{"formula": "TiTa2NbS8", "sg": "P2/m, No. 10", "case": "[100]–[001] shear strain: +3.6%", "xc": "r²SCAN+D3(BJ)", "DOS within ~0.4 eV of EF [states/eV per atom]": 0.471, "elastic strain energy [meV atom⁻¹]": 1.392, "τ_shear [GPa]": 0.640}
{"formula": "Cd5MnPt6", "sg": "Immm, No. 71", "xc": "HSE12", "DOS within ~0.4 eV of EF [states/eV per atom]": 0.187, "spin polarization near the Fermi level [%]": -4.07, "max. atomic spin moment ms [μB]": 4.542}
{"formula": "NbMo3S7Se", "sg": "Cm, No. 8", "xc": "optB88-vdW", "DOS within ~0.4 eV of EF [states/eV per atom]": 0.301}
{"formula": "URh2Ge2", "sg": "I4/mmm, No. 139", "case": "uniaxially strained by +2.4% along [100], zero transverse strain", "xc": "HSE06", "DOS within ~0.4 eV of EF [states/eV per atom]": 0.349, "max. atomic spin moment ms [μB]": 2.421}
{"formula": "Nb7Ni", "sg": "R-3m, No. 166", "case": "cell parameters taken from Nb7Pt", "xc": "HSEsol", "DOS within ~0.4 eV of EF [states/eV per atom]": 0.793}
{"formula": "SnSi2", "sg": "Pmna", "case": "+1% uniaxial strain along [010]", "xc": "HSE06", "DOS within ~0.4 eV of EF [states/eV per atom]": 0.083}
{"formula": "TaTiVWS8", "sg": "P2/m, No. 10", "xc": "vdW-DF2", "DOS within ~0.4 eV of EF [states/eV per atom]": 0.541, "spin polarization near the Fermi level [%]": 21.75, "max. atomic spin moment ms [μB]": 1.408}
{"formula": "In8As3Sb5", "sg": "C222, No. 21", "xc": "MS0", "DOS within ~0.4 eV of EF [states/eV per atom]": 0.413}
{"formula": "Fe2Ni5Pd5", "sg": "Pmmm", "case": "Pmmm order with 33% unlike pairs", "xc": "r2SCAN", "DOS within ~0.4 eV of EF [states/eV per atom]": 0.794, "spin polarization near the Fermi level [%]": -59.81, "max. atomic spin moment ms [μB]": 3.480, "configurational energy relative to the ordered Pmmm structure containing 67% unlike pairs [meV atom⁻¹]": 1.519}
{"formula": "FePtCuNi2", "sg": "Cm, No. 8", "case": "R3m configuration, 40% heteroatomic pairs", "xc": "PBEsol", "DOS within ~0.4 eV of EF [states/eV per atom]": 1.040, "spin polarization near the Fermi level [%]": -36.83, "max. atomic spin moment ms [μB]": 2.701, "configurational energy relative to the ordered Pm structure containing 47% unlike pairs [meV atom⁻¹]": -25.84}
{"formula": "Ta2Nb2MoP5", "sg": "P-6m2, No. 187", "xc": "BEEF-vdW", "DOS within ~0.4 eV of EF [states/eV per atom]": 0.315}
{"formula": "Ir12Co2Ni", "sg": "I4/m, No. 87", "xc": "PBEsol", "DOS within ~0.4 eV of EF [states/eV per atom]": 1.129, "spin polarization near the Fermi level [%]": -1.84, "max. atomic spin moment ms [μB]": 1.155}
{"formula": "NbMo15", "sg": "Pm-3m, No. 221", "xc": "HISS+SOC", "DOS within ~0.4 eV of EF [states/eV per atom]": 0.402}
{"formula": "Zr3RuZn2", "sg": "P4/mmm", "xc": "HSE06", "remark": "doubtful: the average over energy may be far from the value at the Fermi level itself, and can even change the other way", "DOS within ~0.4 eV of EF [states/eV per atom]": 0.306}
{"formula": "V2MnPd9", "sg": "P4/mmm, No. 123", "xc": "r²SCAN+rVV10", "DOS within ~0.4 eV of EF [states/eV per atom]": 0.872, "spin polarization near the Fermi level [%]": 37.51, "max. atomic spin moment ms [μB]": 4.291}
{"formula": "Fe7Cr6", "sg": "R-3m, No. 166", "case": "(0001) in-plane biaxial strain of +1%", "xc": "PBEsol", "remark": "doubtful", "DOS within ~0.4 eV of EF [states/eV per atom]": 1.374, "spin polarization near the Fermi level [%]": 1.18, "max. atomic spin moment ms [μB]": 0.804, "elastic strain energy [meV atom⁻¹]": 3.312, "⟨σ∥⟩ (tension positive) [GPa]": 5.036}
{"formula": "AuCu2GaS4", "sg": "C2, No. 5", "xc": "HSE06", "DOS within ~0.4 eV of EF [states/eV per atom]": 0.448}
{"formula": "Ti8Fe6IrPt", "sg": "I4/mmm, No. 139", "case": "(110) in-plane biaxial strain of -3%", "xc": "HSE06", "DOS within ~0.4 eV of EF [states/eV per atom]": 0.415, "elastic strain energy [meV atom⁻¹]": 28.61, "⟨σ∥⟩ (tension positive) [GPa]": -10.56}
{"formula": "VAu3", "sg": "Pm-3m, No. 221", "case": "up-up-down-down magnetic structure", "xc": "WC", "DOS within ~0.4 eV of EF [states/eV per atom]": 1.244, "max. atomic spin moment ms [μB]": 2.443, "total energy difference ΔE relative to the FM-initialised state [meV per V atom]": 148.9}
{"formula": "Ni2GeS4", "sg": "Fd-3m", "case": "+3% biaxial strain in the (001) plane", "xc": "r²SCAN+SOC", "DOS within ~0.4 eV of EF [states/eV per atom]": 0.692, "⟨σ∥⟩ (tension positive) [GPa]": 1.878}
{"formula": "LaCoNb2O7Br", "sg": "P4/mmm, No. 123", "case": "(001) in-plane biaxial strain of -1.5%", "xc": "TASK", "DOS within ~0.4 eV of EF [states/eV per atom]": 0.235, "spin polarization near the Fermi level [%]": -98.56, "max. atomic spin moment ms [μB]": 2.695}
{"formula": "MgHfRh4Zn2", "sg": "P4/mmm, No. 123", "case": "P4/mmm configuration, 67% heteroatomic pairs", "xc": "r2SCAN", "DOS within ~0.4 eV of EF [states/eV per atom]": 0.355, "configurational energy relative to the ordered P4/mmm structure containing 100% unlike pairs [meV atom⁻¹]": 1.051}
{"formula": "Ag8CuSn3", "sg": "P3m1, No. 156", "case": "at 0.5 GPa", "xc": "HSE06+D3(BJ)", "remark": "doubtful", "DOS within ~0.4 eV of EF [states/eV per atom]": 0.232}
{"formula": "Sc6TeO4", "sg": "C2/m, No. 12", "xc": "r²SCAN+rVV10", "DOS within ~0.4 eV of EF [states/eV per atom]": 0.381}